C (Fd-3m), Ir on C's site, charge -1 by HSE06 (remark: from a small supercell, whose images affect the defect strongly; the force constants are rough) → radial force constant of the shortest Ir–C pair 38.7 eV/Å², Ir–C stretching force constant for the 2nd to 4th nearest C atoms 33.5 eV/Å²